First-principles data

r2SCAN meta-GGA run on amorphous InGaZnO4, O atom (bonded to 3 In and 1 Zn; 2.82 Å from the defect) at an O vacancy holding one H (charge -1; as H on metal; the missing O was bonded to 1 In and 2 Zn; nearest metals Zn at 1.9 Å, In at 2.2 Å, Zn at 2.4 Å, Ga at 3.0 Å and Zn at 3.5 Å) (remark: not checked against measurements; a learned potential made the glass; metals trap two of the electrons, and in HSE06 such forms are almost never as stable as charge +1; without the cell's charged background, about 0.2 eV higher per unit of positive charge; with the core hole its sign may differ) finished: O 1s XPS binding energy shift (initial-state approximation) referenced to the mean of all O sites in the defect-free film = 0.09 eV, initial-state oxygen 1s core-electron binding energy minus that of the same atom without the defect = 0.41 eV
r2SCAN meta-GGA run on Si dangling bond, Si_3 backbonds, near the SiO2/Si0.75Ge0.25(001) interface with Si0.75Ge0.25 pseudomorphic to Si, 0.8 Å into the Si0.75Ge0.25 from interface 2, Fermi level at the VBM of Si0.75Ge0.25, against H2 molecules (remark: one site in one model; not checked against measurements) finished: defect formation energy from the H-passivated site, charge state 0 = 1.04 eV, defect formation energy from the H-passivated site, charge state -1 = 1.48 eV
B2GP-PLYP-D3(BJ)//ωB97X-D3(BJ) run on electron-attachment-induced NH2 loss from gas-phase RuCl3(NH2) giving RuCl3⁻ (remark: not checked against measurements) finished: thermodynamic threshold (T = 0 K) = -0.98 eV
r²SCAN+rVV10 run on adsorbed H2O2 on a fluorinated monoclinic ZrO2 (-111) surface carrying 18.0 F atoms per nm², coverage 0.75 per nm², intact (remark: the surface is metastable, as it has a lower form; a bond of the surface opens) finished: minimum O-Zr distance between adsorbate O and surface Zr = 2.36 Å, min. d(H···F), H-bond with the adsorbed molecule's O-H as the donor = 1.60 Å, largest Δr(O–H) upon adsorption = 0.026 Å, largest O-O bond length change upon adsorption = -0.002 Å
LC-ωPBE-D3(BJ)/SMD//B3LYP-D4 run on solution-phase Ge–H scission by HF (germanium model cluster GeH(GeH3)2–H, water as solvent), 1 further explicit water, etchant at 1 mol/L, direct path with no adduct (remark: this method missed its lab check) finished: ΔG(separated reactants → reactant complex) at 25 °C = 25.6 kJ/mol, free energy change at 25 °C from the separate reactants to the transition state for Ge-F bond making, Ge-H bond breaking and H transfer = 167.2 kJ/mol, Gibbs free energy of the product complex relative to the separated reactants at 25 °C = 15.6 kJ/mol
r²SCAN+rVV10//rev-vdW-DF2 run on Ni(iPr-amd)2 adsorbed on Ni/Si-terminated NiSi(111), iPr-amd: N,N'-diisopropylacetamidinate (remark: the same calculation in rev-vdW-DF2 missed its lab check) finished: adsorption energy ΔE_ads (exothermic negative) = -3.88 eV, reaction energy to form it from solid nickel and gaseous CH4, NH3 and H2 = 12.96 eV
ωB97M-V//ωB97X-D3(BJ) run on the gas-phase dissociation Ga(NCO)⁺ → Ga + NCO⁺ (remark: not checked against measurements) finished: dissociation energy at 0 K = 6.40 eV
HSE06 hybrid DFT run on silicon-I, arsenic–carbon defect pair (As_Si–C_i), in its lowest form at each charge finished: ε(+1/0) − E_VBM at ΔV/V = -1.5% (hydrostatic) = 0.666 eV, ε(+1/0) − E_VBM at ΔV/V = +1.5% (hydrostatic) = 0.692 eV, defect level (+1/0) above E_v with -2% biaxial strain in the (001) plane, in the energetically preferred orientation = 0.574 eV, defect level (+1/0) above E_v with +2% biaxial strain in the (001) plane, in the energetically preferred orientation = 0.605 eV, defect level E(+1/0) − E_v in the most stable orientation, uniaxially stressed along [110] to -1% strain = 0.613 eV, defect level E(+1/0) − E_v in the most stable orientation, uniaxially stressed along [110] to +1% strain = 0.646 eV
DFT-LDA run on lanthanum-doped wurtzite GaN (4.17% of cation sites), stress-free, one quasi-random Ga46La2N48 cell, lowest unconstrained path found for polarization reversal in 48 formula units (remark: not checked against measurements) finished: polarization switching barrier = 107.5 meV per formula unit
r²SCAN + T-matrix and Boltzmann transport run on w-aluminum nitride, calcium-on-aluminum substitution (Ca_Al), charge -1, no free-carrier scattering, 1e20 defects/cm³, averaged over directions (remark: this method missed its lab check on dopants that give free carriers; the defect's scattering is probably a little low) finished: LTC at 300 K with a 20 nm boundary MFP = 29.1 W/(m·K), LTC at 300 K with a 100 nm boundary MFP = 60.7 W/(m·K), LTC at 300 K with a 1000 nm boundary MFP = 100 W/(m·K)
harmonic transition-state theory on rev-vdW-DF2 run on reaction TaBr* + H* → Ta* + HBr* on N-terminated ε-TaN(10-11) (remark: this method missed its lab check on barriers; a much lower path may exist; no saddle, and the path may rise further) finished: log10 of the forward reaction rate per site in s⁻¹ at unit coverages and 200 °C = -29.1, log10 of the forward reaction rate per site in s⁻¹ at unit coverages and 300 °C = -21.5, log10 of the forward reaction rate per site in s⁻¹ at unit coverages and 400 °C = -16.1, lg(k_rev/s⁻¹) at 300 °C, site-normalised, unit coverages = 5.1
transition-state theory on r²SCAN+rVV10 run on OH-covered wurtzite CoO(0001) (5.7 bridging OH/nm²) as a model for the native oxide on Co, reaction Ru(tmm)(CO)3 → C7H5O3Ru* + H* (by C-H scission, and then H2O leaves to the gas; Ru(tmm)(CO)3 = tricarbonyl(trimethylenemethane)ruthenium) at a full inhibitor layer of acetic acid (bound by AcOH + OH* → C2H3O2* + H2O; 5.7 per nm²), less one molecule per cell,, 1.40 nm² cell, gas at 10 Pa (remark: not checked against measurements; from a constrained structure, not a true saddle; the highest top is that of the by-product's leaving; the true top may be higher; with estimated vibrations) finished: log10 A (s⁻¹), reaction from the adsorbed state, 250 °C = 12.9, log k (base 10, k in s⁻¹) for the surface reaction from the adsorbed state at 250 °C = -5.7
DFT (PBEsol) run on orthorhombic Au3Rb2 (Immm), r2SCAN structure, axes a < b < c finished: Sharvin conductance per unit area through the (001) plane = 0.109 ×10¹⁵ S/m², Sharvin conductance per unit area through the (100) plane = 0.265 ×10¹⁵ S/m², Sharvin conductance per unit area through the (010) plane = 0.274 ×10¹⁵ S/m², Sharvin conductance per unit area through the (110) plane = 0.312 ×10¹⁵ S/m², Sharvin conductance per unit area through the (101) plane = 0.255 ×10¹⁵ S/m², Sharvin conductance per unit area through the (011) plane = 0.258 ×10¹⁵ S/m²
harmonic transition-state theory on RPBE//rev-vdW-DF2 run on Ti(C2H4)F3(ads) → TiF3(ads) + C2H4(ads) on γ-TiAl(110) with Al termination (remark: may include the slab's own magnetism) finished: lg(k_rev/s⁻¹) at 300 °C, site-normalised, unit coverages = 13.1
r2SCAN meta-GGA run on non-crystalline In–Ga–Zn oxide with [In]:[Ga]:[Zn] = 1:1:2, O atom (bonded to 1 In, 1 Ga and 1 Zn; 3.01 Å from the defect) at an O vacancy (charge 0; the missing O was bonded to 1 In, 1 Ga and 2 Zn; nearest metals Zn at 1.6 Å, Zn at 1.7 Å, In at 2.1 Å, Ga at 2.9 Å and Ga at 3.7 Å) (remark: such values missed their lab check; a learned potential made the glass; includes a lasting rearrangement of the glass) finished: ¹⁷O quadrupole coupling C_Q (eQV_zz/h) = 4.42 MHz, EFG asymmetry parameter η = 0.23
r²SCAN+rVV10 run on Si27C18O45H54 model of organosilicate glass (SiCOH) with a methyl-to-silicon ratio of 2:3, reaction Si-CH3 + CH3OH → Si-OCH3 + CH4 of one molecule with one Si-CH3 bond, at one 1.83 Å bond picked as typical, with the attacked Si bonded to 3 O and 1 C, and the leaving C to 3 H and 1 Si at angles of 108°, 111° and 113° to the bond, with the molecule beside it, before it reacts (remark: the glass is a bond-switching model) finished: Si(attacked)–C(leaving) distance = 1.84 Å, Si(attacked)–O(molecule) distance = 2.96 Å, O(molecule)–H(transferred) distance = 0.97 Å, distance between the leaving C and the transferred H = 2.76 Å